Computed values

Q: What does r²SCAN+rVV10 give for polar orthorhombic ZrO₂ (space group Pca2_1) with 6.25% of the cations replaced by Sc and 3.12% by Mo (at zero stress, one Zr₂₉Sc₂MoO₆₄ SQS realization, spatially uniform switching, roles of polar and spacer layers exchanged)?
A: The mean distance moved by the anions relative to the cations is 0.566 Å and the path-averaged effective charge of an anion is -1.97 e.

Task: estimate the r²SCAN+rVV10 result for polar orthorhombic (Pca21) ZrO₂ with Al on 3.12% of the cation sites and H on 1.56% of the anion sites (zero stress, single Zr₃₁AlO₆₃H SQS, homogeneous polarization switching via the tetragonal phase).
Answer: mean distance moved by the anions relative to the cations 0.545 Å and path-averaged effective charge of an anion -1.96 e

Q: What does r²SCAN+rVV10 give for polar orthorhombic ZrO₂ (space group 29) with cation-site Lu at 6.25% and compensating O vacancies on 1.56% of the O sublattice (biaxially strained (0%) (111) film, single Zr₃₀Lu₂O₆₃ SQS, coherent polarization reversal, O-crossing path through Pbcm (cation planes traversed))?
A: The mean distance moved by the anions relative to the cations is 0.715 Å and the path-averaged effective charge of an anion is -2.01 e.

Q: What does r²SCAN+rVV10 give for polar orthorhombic Hf₀.₂₅Zr₀.₇₅O₂ (space group 29) with cation-site Y at 12.5% and compensating O vacancies on 3.12% of the O sublattice (zero stress, single Zr₂₁Hf₇Y₄O₆₂ SQS, homogeneous polarization switching via the tetragonal phase) (remark: a more distorted form of the stress-free polar phase is lower)?
A: The mean distance moved by the anions relative to the cations is 0.430 Å and the path-averaged effective charge of an anion is -2.00 e.

Task: estimate the r²SCAN+rVV10 result for polar orthorhombic Hf₀.₅Zr₀.₅O₂ (space group 29) with cation-site Be at 3.12% and compensating O vacancies on 1.56% of the O sublattice ((111) film, 0% biaxial strain, Zr₁₆Hf₁₅BeO₆₃ SQS cell, homogeneous polarization switching via the tetragonal phase) (remark: the tetragonal structure is distorted).
Answer: mean distance moved by the anions relative to the cations 0.499 Å and path-averaged effective charge of an anion -2.00 e

Q: What does r²SCAN+rVV10 give for Pca2₁ ZrO₂ with an uncompensated oxygen-vacancy concentration of 1.56% of the O sublattice ((001) film, +2% biaxial strain, Zr₃₂O₆₃ supercell, uniform switching with polar and spacer layers exchanging roles)?
A: The mean distance moved by the anions relative to the cations is 0.534 Å and the path-averaged effective charge of an anion is -1.91 e.